beta-N4Si3, complex formed by Al incorporated on the Si sublattice and B incorporated on the Si sublattice (Al(Si)–B(Si)), ground-state configuration in each charge state by hybrid DFT (HSE06) (remark: the supercell may bias an open shell's anisotropy; not checked against measurements) → change in defect formation energy at -1.5% volumetric strain under hydrostatic deformation, charge state -1, Fermi level at the VBM -56 meV, change in defect formation energy at +1.5% volumetric strain under hydrostatic deformation, charge state -1, Fermi level at the VBM 48 meV, ΔE_form (-2% biaxial strain, (001) plane, q = -1, E_F at VBM) -101 meV, ΔE_form (+2% biaxial strain, (001) plane, q = -1, E_F at VBM) 0 meV, ΔE_form (-1% strain, uniaxial stress ∥ [100], q = -1, E_F at VBM, most stable orientation) -36 meV, ΔE_form (+1% strain, uniaxial stress ∥ [100], q = -1, E_F at VBM, most stable orientation) -14 meV
monoclinic HfO2 [P21/c], Sn on Hf's site next to interstitial O, charge +1, spin 1/2, about C1 symmetry, nucleus: Sn with 7 O at 2.03 to 2.40 Å, part of the defect, 2.84 Å from the atom with the most spin by DD-PBE0 on HSE06 geometries → ∫(ρ↑ − ρ↓) dV over the atom's Voronoi cell 0.002 electrons
Si3Ge (P-4m2) with Mn on 6.25% of the Ge sites (7.5×10²⁰ cm⁻³), ordered alloy, periodic array of neutral dopants, at the undoped r2SCAN lattice, no spin-orbit coupling by LAK on r2SCAN geometries (remark: not checked against measurements) → mag. moment/dopant 3 Bohr magnetons, magnetic moment of the manganese atom 3.53 Bohr magnetons, magnetic moment on the nearest neighbors of Mn -0.36 Bohr magnetons
wurtzite ZnO [P63mc], Ag on Zn's site next to F on O's site, charge +1, spin 1/2, about Cs symmetry, nucleus: O with 3 Zn at 1.98 to 1.99 Å and 1 Ag at 2.14 Å, 2.14 Å from the atom with the most spin by r2SCAN on HSE06 geometries → nuclear quadrupole coupling constant of ¹⁷O -3.66 MHz, ∫(ρ↑ − ρ↓) dV over the atom's Voronoi cell 0.214 electrons